Calculated properties

Crystal & Space group & Method & N(E) within ~0.2 eV of E$_{F}$ [states/eV per atom] \\
\hline
MoRu$_{6}$W & P$\bar{6}$m2, #187 & PW91 & 1.001 \\